DFT results

Formula  System  Theory  Remark  Arrhenius activation energy referenced to the adsorbed state at 250 °C [eV]  log₁₀ of the Arrhenius prefactor for the surface reaction starting from the adsorbed state, in s⁻¹, at 250 °C  Base-10 logarithm of the unimolecular rate constant from the adsorbed state in s⁻¹ at 250 °C  log10 of the backward rate constant (s⁻¹) at 250 °C  log10 of the reaction probability per impingement at T = 250 °C
methylated amorphous SiO2 with 2.8 Si-CH3/nm² and 1.4 OH/nm² (model of SiOCH)  reaction O-H* + Ru(dmpd)2 → O-Ru(dmpd)* + Hdmpd (Ru(dmpd)2 = bis(2,4-dimethylpentadienyl)ruthenium) at a full inhibitor layer of bis(dimethylamino)dimethylsilane (bound by SiMe2(NMe2)2 + H* → SiC4H12N* + C2H7N; 0.7 per nm²), 1.45 nm² surface unit cell, gas-phase pressure of 10 Pa  transition-state theory on r2SCAN+rVV10  not checked against measurements; a higher saddle may lie on the way; from a constrained structure, not a true saddle; one patch of a glass that a learned potential made; the slab may have a lower form; the true top may be higher; with estimated vibrations  2.84  14.4  -13.0  10.2  -26.0
a-Si3N4 with 4.3 NH2/nm² and 4.3 NH/nm²  reaction [C6H3N3]H* + RuO4 → [C6H3N3]ORuO2(OH)* at a full inhibitor layer of benzotriazole (bound by benzotriazole + NH2* → C6H4N3* + NH3; 3.4 per nm²), 1.16 nm² surface unit cell, gas-phase pressure of 10 Pa  transition-state theory on r2SCAN+rVV10  not checked against measurements; its edge-sharing tetrahedra may be unusually reactive; one patch of a glass that a learned potential made; the slab has a lower form; with estimated vibrations  0.95  11.8  2.7  -5.0  -6.8